Computed values

1. MgCa₂Zn₂O₅ (space group R3m): MACE-MPA-0 (machine-learned potential) lowest optical phonon frequency at Γ (imaginary shown as negative) 32.48 cm-1
2. CdZnSSe (space group Pmm2), at 0.5 GPa: GGA-PBEsol lowest optical phonon frequency at Γ (imaginary shown as negative) 58.38 cm-1
3. Ca2TiPbO6 (space group P4/mmm): GGA-PBE lowest optical phonon frequency at Γ (imaginary shown as negative) -222.9 cm-1
4. ThAl (space group Cmcm), uniaxial strain ∥ [100]: +2.4%: r²SCAN lowest optical phonon frequency at Γ (imaginary shown as negative) 81.20 cm-1
5. magnesium germanium nitride (MgGeN₂) (space group R3m), (0001) plane strained biaxially by -2%: PET-OMAD-S (machine-learned potential) lowest optical phonon frequency at Γ (imaginary shown as negative) 129.7 cm-1
6. MgZnBr₄ (space group P2/m): MACE-MPA-0+D3(BJ) (machine-learned potential) lowest optical phonon frequency at Γ (imaginary shown as negative) 65.39 cm-1
7. Ti₂N₂ClBr (space group Pmm2), under biaxial strain of +1.5% in the (001) plane, other dimensions fixed: MACE-MPA-0+D3(BJ) (machine-learned potential) lowest optical phonon frequency at Γ (imaginary shown as negative) 80.87 cm-1
8. InGaPAs (space group R3m), +0.75% biaxial strain in the (0001) plane: GFN1-xTB (tight binding) lowest optical phonon frequency at Γ (imaginary shown as negative) 36.76 cm-1
9. GeSi₈C (space group Imm2): PET-OMAD-S (machine-learned potential) lowest optical phonon frequency at Γ (imaginary shown as negative) 90.79 cm-1
10. SiGe (space group Ama2): Tersoff (force field) lowest optical phonon frequency at Γ (imaginary shown as negative) 125.8 cm-1
11. In₃GaS₄ (space group Pm): PBE+D3(BJ) lowest optical phonon frequency at Γ (imaginary shown as negative) 49.57 cm-1
12. PbSe, sheet, -0.5% uniaxial strain in its plane, at right angles to a shortest lattice vector: PET-OMat-S (machine-learned potential) lowest optical phonon frequency at Γ (imaginary shown as negative) 29.49 cm-1
13. Cs₂AgPBr₆ (space group P4/mmm): SevenNet-l3i5 (machine-learned potential) lowest optical phonon frequency at Γ (imaginary shown as negative) -238.7 cm-1
14. SrFI (space group P63/mmc): SevenNet-l3i5 (machine-learned potential) lowest optical phonon frequency at Γ (imaginary shown as negative) 45.69 cm-1
15. CdInAlO₄ (space group R3m): MACE-MPA-0+D3(BJ) (machine-learned potential) lowest optical phonon frequency at Γ (imaginary shown as negative) 70.77 cm-1
16. TaVTe₂ (space group R3̄m): SevenNet-l3i5 (machine-learned potential) (remark: doubtful: it relaxed to a cell whose proportions differ from the given one's by over 8%) lowest optical phonon frequency at Γ (imaginary shown as negative) 86.71 cm-1